First-principles data

Calculations on amorphous Al58Hf42 oxide with r²SCAN+rVV10 (remark: a learned potential made the glass) yield a material density of 6.390 g cm⁻³, a tensile modulus of 170 GPa, an average cation CN of 5.42, an average distance between bonded atoms of 1.959 Å and a formation energy of -3.45 eV atom⁻¹.
With r²SCAN+rVV10, we obtain for amorphous Si91Y9 oxide (remark: a learned potential made the glass) a material density of 2.534 g cm⁻³, a tensile modulus of 72.7 GPa, an average cation CN of 4.17, an average distance between bonded atoms of 1.703 Å and a formation energy of -3.02 eV atom⁻¹.
With r²SCAN+rVV10, we obtain for amorphous In40Sn40Ga20 oxide (remark: a learned potential made the glass) a material density of 6.440 g cm⁻³, a tensile modulus of 113 GPa, an average cation CN of 5.54, an average distance between bonded atoms of 2.072 Å and a formation energy of -1.80 eV atom⁻¹.
Calculations on amorphous As32Si10Te58 with r²SCAN+rVV10 (remark: a learned potential made the glass) yield a material density of 5.062 g cm⁻³, a tensile modulus of 18.7 GPa, a ⟨CN⟩ of 2.56, an average distance between bonded atoms of 2.607 Å and a formation energy of 0.0833 eV atom⁻¹.